DFT results

## a free-standing (011) film of 8 cation layers cut from polar orthorhombic (Pca21) Hf0.5Zr0.5O2, polar axis c, Hf and Zr in alternate planes, with 1 × (Cl⁻ added on the positive face and H⁺ added on the negative face) per 37 Å² cell
HSE06 on r2SCAN+rVV10 geometries results
remark: not checked against measurements; the bare film is only metastable; sensitive to the arrangement of H
change in ionisation energy from the bare film (from the bulk band edge, mean of both faces): 1.27 eV

## a free-standing (011) film of 8 cation layers cut from polar orthorhombic (Pca21) ZrO2, polar axis c, with 1 × (Cl⁻ added on the positive face and H⁺ added on the negative face) per 38 Å² cell
one-shot HSE06 on r2SCAN+rVV10 orbitals and geometries results
remark: not checked against measurements; the bare film is only metastable; sensitive to the arrangement of H
change in ionisation energy from the bare film (from the bulk band edge, mean of both faces): 1.23 eV